Simulation summary

According to r2SCAN+rVV10, Hf2PNS (P21/m) has a D_calc of 8.28 g/cm³, an energy relative to the most stable decomposition products of 105 meV/atom, a cohesive energy (E_coh) of 6.61 eV/atom and a density of states at the Fermi level of 0.08 per eV per atom.
At the r2SCAN+U level, CuB2O4 (I-4) shows an E_f of -2.10 eV/atom.
At the r2SCAN+U level, LiV2F6 (P321) shows an E_f of -3.15 eV/atom.
At the r2SCAN+rVV10 level, the (10-13) surface of TaMnFe3Ge (P63mc) shows a specific surface energy of 2.77 J/m^2.